Nb₅Mo₃ (P4/mmm, No. 123)
functional: GGA-PBEsol
electronic DOS in a window of about ±0.2 eV centered on the Fermi energy: 0.730 states/eV per atom

ThCr2Si2-type SrCo2Si2 (I4/mmm), +1% biaxial strain in the (001) plane, other dimensions held
functional: SOGGA
electronic DOS in a window of about ±0.2 eV centered on the Fermi energy: 0.526 states/eV per atom
energy relative to the unstrained structure: 2.792 meV atom⁻¹
mean in-plane normal stress in the tension-positive convention: 2.752 GPa

CrGa2S4 (P-3m1)
functional: r2SCAN+rVV10+SOC
electronic DOS in a window of about ±0.2 eV centered on the Fermi energy: 0.503 states/eV per atom
largest atomic spin magnetic moment: 3.628 μ_B
maximum magnitude of the site-projected orbital moment: 0.017 μ_B

ZnRh₂NiC (P4/mmm, No. 123)
functional: HISS
electronic DOS in a window of about ±0.2 eV centered on the Fermi energy: 0.082 states/eV per atom
Voigt–Reuss–Hill shear modulus: 108.5 GPa
Hill Young's modulus EH: 284.1 GPa
stiffness matrix element C11: 449.0 GPa
stiffness matrix element C12: 183.3 GPa
stiffness matrix element C13: 144.6 GPa

InGa₃Sb₂As₂ (R3m, No. 160)
functional: vdW-DF2
electronic DOS in a window of about ±0.2 eV centered on the Fermi energy: 0.066 states/eV per atom

Cd₆Si₂N (Fm-3m, No. 225), at the lattice parameters of Mg₆Si₂N
functional: r2SCAN-L
electronic DOS in a window of about ±0.2 eV centered on the Fermi energy: 0.269 states/eV per atom

RuPt₇ (Fm-3m, No. 225)
functional: GGA-PBEsol
electronic DOS in a window of about ±0.2 eV centered on the Fermi energy: 1.606 states/eV per atom
Voigt–Reuss–Hill shear modulus: 91.26 GPa
Hill Young's modulus EH: 248.2 GPa
stiffness matrix element C11: 389.2 GPa
stiffness matrix element C12: 247.3 GPa
stiffness matrix element C44: 108.0 GPa

TaOs₂In (Fm-3m, No. 225)
functional: AM05
electronic DOS in a window of about ±0.2 eV centered on the Fermi energy: 0.064 states/eV per atom

TaVNi₆ (Cmmm, No. 65)
functional: AM05
electronic DOS in a window of about ±0.2 eV centered on the Fermi energy: 0.559 states/eV per atom

MgInP (P3m1, No. 156)
functional: N12
electronic DOS in a window of about ±0.2 eV centered on the Fermi energy: 0.160 states/eV per atom
average vF: 7.196 10⁵ m/s

fluorite-type nickel disilicide, +0.75% equibiaxial strain in (110)
functional: GGA-PBEsol
electronic DOS in a window of about ±0.2 eV centered on the Fermi energy: 0.301 states/eV per atom
average vF: 6.604 10⁵ m/s
energy relative to the unstrained structure: 1.062 meV atom⁻¹
mean in-plane normal stress in the tension-positive convention: 1.781 GPa

Zr₃SSeTe₄ (P3m1, No. 156), -1% equibiaxial strain in (0001)
functional: DFT-LDA
electronic DOS in a window of about ±0.2 eV centered on the Fermi energy: 0.328 states/eV per atom
energy relative to the unstrained structure: 1.976 meV atom⁻¹
mean in-plane normal stress in the tension-positive convention: -1.116 GPa

IrNiCuAl (F-43m, No. 216)
functional: r2SCAN meta-GGA
electronic DOS in a window of about ±0.2 eV centered on the Fermi energy: 0.432 states/eV per atom
average vF: 4.718 10⁵ m/s
directionally averaged bare plasma frequency: 5.202 eV
directionally averaged resistivity–mean free path product: 11.33 10⁻¹⁶ Ω m²

YNi2GeP (I4mm)
functional: WC
electronic DOS in a window of about ±0.2 eV centered on the Fermi energy: 0.452 states/eV per atom

Mn₄RhAu₃ (I4/mmm, No. 139)
functional: AM05
remark: not the ground state
electronic DOS in a window of about ±0.2 eV centered on the Fermi energy: 0.708 states/eV per atom
spin polarization around the Fermi energy: -44.39 %
largest atomic spin magnetic moment: 3.712 μ_B

BaV₂P₂ (I4/mmm, No. 139)
functional: SOGGA11
electronic DOS in a window of about ±0.2 eV centered on the Fermi energy: 0.716 states/eV per atom

SrIr₂As₂ (I4/mmm, No. 139)
functional: AM05
electronic DOS in a window of about ±0.2 eV centered on the Fermi energy: 0.416 states/eV per atom

ReAg₈ (I4/mmm, No. 139)
functional: GGA-PBEsol
electronic DOS in a window of about ±0.2 eV centered on the Fermi energy: 0.596 states/eV per atom
spin polarization around the Fermi energy: -7.75 %
Voigt–Reuss–Hill shear modulus: 31.56 GPa
Hill Young's modulus EH: 87.72 GPa
stiffness matrix element C11: 181.1 GPa
stiffness matrix element C12: 89.77 GPa

CaAg₂In (Fm-3m, No. 225)
functional: N12-SX
electronic DOS in a window of about ±0.2 eV centered on the Fermi energy: 0.340 states/eV per atom
average vF: 9.900 10⁵ m/s

FrAgF₅ (C2/m, No. 12), +2% equibiaxial strain in (010)
functional: MGGAC
electronic DOS in a window of about ±0.2 eV centered on the Fermi energy: 0.077 states/eV per atom

YCo₃B₂ (P6/mmm, No. 191), at the lattice parameters of ScCo₃B₂
functional: HSE12s
electronic DOS in a window of about ±0.2 eV centered on the Fermi energy: 0.169 states/eV per atom
spin polarization around the Fermi energy: -0.72 %
largest atomic spin magnetic moment: 0.491 μ_B

AlZrZn₂ (P4/mmm, No. 123)
functional: r2SCAN meta-GGA
electronic DOS in a window of about ±0.2 eV centered on the Fermi energy: 0.440 states/eV per atom
average vF: 6.215 10⁵ m/s
directionally averaged bare plasma frequency: 6.156 eV
in-plane Drude plasma frequency: 7.089 eV
bare c-axis plasma frequency ωp,c: 3.630 eV
directionally averaged resistivity–mean free path product: 10.54 10⁻¹⁶ Ω m²

In₅AsSb₄ (R3m, No. 160), at the lattice parameters of Ga₅AsSb₄
functional: AM05
electronic DOS in a window of about ±0.2 eV centered on the Fermi energy: 0.025 states/eV per atom

Zr2MoPd (P4/mmm)
functional: PBEsol+SOC
electronic DOS in a window of about ±0.2 eV centered on the Fermi energy: 0.671 states/eV per atom
average vF: 3.632 10⁵ m/s